At the PBEsol level, a neutral vacant Se site (VSe) in Sc₂BiSe (space group R3m, No. 160) (vs. pure elements, 28 atoms/cell) shows a defect formation energy of 4.32 eV.
According to PET-MAD-S 1.6 (machine-learned potential), a neutral vacant Hf site (VHf) in HfZrSbAs (space group P-6m2, No. 187) (vs. pure elements, 32 atoms/cell) has a defect formation energy of 1.66 eV.